1. Fe₅Si (iron silicide) in #164: PBEsol (remark: without LO-TO splitting) highest zone-center phonon 350 cm⁻¹
2. Na2BiSbTe4 in P2/m, neutral Bi vacancy, 32-atom cell, from the pure elements: optB86b-vdW (remark: doubtful: it includes the strain energy of another functional's geometry) formation energy 3.23 eV
3. Hg₃STe₂(100) surface in #119, film thickness 4.5 Å: PBEsol ionization energy 5.01 eV
4. PtCuAl4 in C2/m, (001) surface, 21.1 Å film: SG4 density of states within about 0.2 eV of the Fermi level 0.368 states/eV per atom
5. YSc₂Te₄ (yttrium scandium telluride), (001)-oriented film, ~13 Å thick, indexed on the ordered crystal's axes: PBEsol density of states within about 0.2 eV of the Fermi level 0.583 states/eV per atom
6. La₂PdN₂ (lanthanum palladium nitride) in #139: PBEsol volume 17.3 Å³ per atom
7. V₂Rh₉Al intermetallic in #123, neutral missing vanadium atom, 48-atom supercell: LDA density of states within about 0.4 eV of the Fermi level 0.931 states/eV per atom
8. KRbGeF₆ in #156: r2SCAN+D3(BJ) shear modulus (Hill average) 18.47 GPa, Young's modulus (Hill average) 47.33 GPa, highest zone-centre vibration of the computed cell 633.2 cm⁻¹, energy of mixing from K2GeF6 and Rb2GeF6 in the P-3m1 structure 4.953 meV/atom, Poisson's ratio (Hill average) 0.281, longitudinal speed of sound in a polycrystal 3.919 km/s